RPBE gives HfWO5 in Pmn21 a mean electron mass of 0.82 electron masses. r²SCAN gives Al3As2Sb in I-4m2 (uniaxial strain ε = -0.75% along [001]) a mean electron mass of 0.35 electron masses.